The (11$\bar{2}$0) face of LaRhGa in P6$_3$/mmc (d$_{slab}$ = 4.4 Å) was studied in r2SCAN+SOC, where its calculated band gap equals 0.00 eV.
The (11$\bar{2}$0) face of NaLiCuF$_6$ in P312 (d$_{slab}$ = 5.0 Å) was studied in r2SCAN, where its highest spin magnetic moment among all atomic sites equals 0.545 μB.
Within LDA, the (311) face of face-centered cubic iridium (d$_{slab}$ = 3.5 Å) is found to have an electronic density of states near the Fermi level (within about 0.2 eV) of 1.643 states/eV per atom.
The (100) face of Ta$_4$Mo in I4/m (d$_{slab}$ = 7.3 Å) was studied in PBEsol, where its electronic density of states near the Fermi level (within about 0.2 eV) equals 0.990 states/eV per atom.
The (001) face of BaZnSn$_2$ in Cmcm (d$_{slab}$ = 9.5 Å) was studied in HSE12s, where its workfunction equals 3.57 eV.
A (010) film of CaAuZn2 (about 10 Å thick (on the ordered crystal's own axes), with Li for the outermost Ca) was studied in PBEsol (remark: doubtful), where its electronic density of states near the Fermi level (within about 0.2 eV) equals 0.382 states/eV per atom.
Within r2SCAN, the neutral Y vacancy (V$_{Y}$) (site 2 of 3) in Y$_4$S$_3$O$_4$ in Amm2 (calculated in a cell of 33 atoms) is found to have an avg. 1NN radial relaxation around the defect (+ outward, − inward) of 0.240 Å and a max. displacement of host atoms of 1.082 Å.
A two-dimensional structure of InSbS in Cm (1L) was studied in LDA, where its cleavage energy equals 0.61 J/m².
Within r2SCAN, the neutral Nb vacancy (V$_{Nb}$) (site 2 of 3) in Zr$_2$Nb$_5$C$_3$ in R$\bar{3}$m (40-atom host supercell, chemical potentials taken from the elemental phases) is found to have a defect formation energy of 3.28 eV.
The (001) face of HfNi$_4$P$_2$ in P4$_2$/mnm (d$_{slab}$ = 8.8 Å) was studied in r2SCAN, where its E$_{surf}$ equals 2.12 J/m².
Within HSE06, Rb$_3$Lu$_2$ScPo$_6$ in C2/m is found to have a volume of 38.4 Å^3/atom.
Within PBEsol, the neutral Au vacancy (V$_{Au}$) (next to 3 Ba and 6 Mg) in Ba$_3$Mg$_4$Au$_4$ in Immm (33-atom host supercell, chemical potentials taken from the elemental phases) is found to have a defect formation energy of 1.98 eV.